Calculated properties

| Crystal | Symmetry | Case | Functional | Remark | Result |
|---|---|---|---|---|---|
| cubic boron monophosphide | - | boron-site copper, q = -2, n_def = 1 × 10²⁰ cm⁻³, no scattering by free carriers | r²SCAN + T-matrix and Boltzmann transport | this method missed its lab check on dopants that give free carriers | lattice thermal conductivity at 300 K with defect scattering from the mass difference only 186 W/mK; phonon thermal conductivity at 300 K with defect-induced force-constant changes but no mass difference 269 W/mK |
| indium nitride | - | molybdenum dopant on an indium site (Mo_In), defect charge +3, conc. 1E20 cm-3, w/o free-carrier scattering, directional avg. | PBEsol (partly with r²SCAN force constants) + T-matrix and Boltzmann transport | the same calculation in r2SCAN missed its lab check on dopants that give free carriers; the defect's scattering is probably a little low; the change in the bonds probably reaches beyond the atoms calculated; from a small supercell, whose images affect the defect strongly; the host's gap nearly or wholly closes in this functional | lattice thermal conductivity at 300 K with a boundary scattering length of 20 nm 8.33 W/mK; lattice thermal conductivity at 300 K with a boundary scattering length of 100 nm 16.7 W/mK; lattice thermal conductivity at 300 K with a boundary scattering length of 1000 nm 30.8 W/mK |
| zinc selenide | - | carbon dopant on a selenium site (C_Se), net charge -2 per defect, number density 1 x 10^20/cm^3, scattering by free charge carriers excluded | HSE06 (partly with r²SCAN force constants) + T-matrix and Boltzmann transport | the same calculation in r2SCAN missed its lab check on dopants that give free carriers; the defect's scattering is probably a little low | phonon thermal conductivity at 300 K with defect-induced force-constant changes but no mass difference 13.1 W/mK |
| wurtzite beryllium oxide | - | lanthanum dopant on a beryllium site (La_Be), defect charge +1, conc. 1E20 cm-3, w/o free-carrier scattering, directional avg. | PBEsol (partly with r²SCAN force constants) + T-matrix and Boltzmann transport | the same calculation in r2SCAN missed its lab check on dopants that give free carriers; the defect's scattering is probably a little low | phonon thermal conductivity at 300 K with defect-induced force-constant changes but no mass difference 140 W/mK |
| alpha-Al2O3 | R-3c | interstitial Fe, neutral, 2 unpaired electrons, 1e20 defects/cm³ | PBEsol (partly with r²SCAN force constants) + T-matrix and Boltzmann transport | the same calculation in r2SCAN missed its lab check; leaves out scattering by the defect's spin or reorientation; may not be converged in the phonon mesh | lattice thermal conductivity perpendicular to the c axis at 300 K 23.9 W/mK; lattice thermal conductivity along the c axis at 300 K 25.2 W/mK |
| alpha-gallium oxide | R-3c, #167 | manganese dopant on a gallium site (Mn_Ga), charge state +1, 3 unpaired electrons, free-carrier scattering neglected, defect concentration 1 × 10²⁰ cm⁻³, directionally averaged | HSE06 (partly with r²SCAN force constants) + T-matrix and Boltzmann transport | the same calculation in r2SCAN missed its lab check on dopants that give free carriers; the defect's scattering is probably a little low; leaves out scattering by the defect's spin or reorientation | lattice thermal conductivity at 300 K with a boundary scattering length of 20 nm 5.50 W/mK; lattice thermal conductivity at 300 K with a boundary scattering length of 100 nm 8.32 W/mK; lattice thermal conductivity at 300 K with a boundary scattering length of 1000 nm 12.0 W/mK |
| 4H-silicon carbide | - | silver dopant on a silicon site (Ag_Si), 4H structure, defect on Si_h with net charge -1 and 2 unpaired electrons, carrier scattering not included, mean over crystal directions | PBEsol (partly with r²SCAN force constants) + T-matrix and Boltzmann transport | the same calculation in r2SCAN missed its lab check on dopants that give free carriers; the defect's scattering is probably a little low; leaves out scattering by the defect's spin or reorientation; may not be converged in the phonon mesh; rough, as its electronic state depends on the k-points; the force constants are rough; sensitive to a small gap between the defect's levels | phononic thermal conductivity at 300 K with 1 × 10¹⁷ defects per cubic centimeter 419 W/mK; phononic thermal conductivity at 300 K with 1 × 10¹⁸ defects per cubic centimeter 380 W/mK; lattice thermal conductivity (LTC) with 1 × 10^19 defects/cm^3 at T = 300 K 263 W/mK; phonon thermal conductivity at 300 K and a defect density of 1 × 10²⁰ cm⁻³ 112 W/mK |
| zinc oxide | - | nitrogen interstitial defect (N_i), charge state +1, 2 unpaired electrons, free-carrier scattering neglected, directionally averaged | PBEsol (partly with r²SCAN force constants) + T-matrix and Boltzmann transport | the same calculation in r2SCAN missed its lab check on dopants that give free carriers; the defect's scattering is probably a little low; leaves out scattering by the defect's spin or reorientation; from a small supercell, whose images affect the defect strongly | phononic thermal conductivity at 300 K with 1 × 10¹⁷ defects per cubic centimeter 46.4 W/mK; phononic thermal conductivity at 300 K with 1 × 10¹⁸ defects per cubic centimeter 46.2 W/mK; lattice thermal conductivity (LTC) with 1 × 10^19 defects/cm^3 at T = 300 K 44.6 W/mK; phonon thermal conductivity at 300 K and a defect density of 1 × 10²⁰ cm⁻³ 35.4 W/mK; lattice thermal conductivity κL (300 K, 1e21 defects/cm³) 18.0 W/mK |